Computed values

Compound; Space group; Functional; Calculated E_gap [eV]; measured
trigonal Zn3SeTe2; P3m1, #156; GW (G₀W₀@PBE); 1.05; -
orthorhombic HfTaTiN3; Imm2, #44; LDA (VWN); 0.00; -
trigonal Al4Se3S; P3m1, #156; GW (G₀W₀@PBE); 2.12; -
zinc-blende ZnS; F-43m; GLLB-SC; 3.74; band gap 3.6 eV (sphalerite, at Γ)